Task: estimate the rev-vdW-DF2 with spin-orbit coupling result for a 5-layer stack of WS2 in AbA BaB CbC BaB AbA stacking (sites lettered from the bottom, anions in capitals) (remark: not checked against measurements).
Answer: CB edge position (0.53 of the way from the zone centre to K) vs. top vacuum level -4.413 eV, fraction of the CBM probability density in layer 1 from the bottom 4 %, fraction of the CBM probability density in layer 2 from the bottom 23 %, fraction of the CBM probability density in layer 3 from the bottom 45 %, fraction of the CBM probability density in layer 4 from the bottom 23 % and fraction of the CBM probability density in layer 5 from the bottom 4 %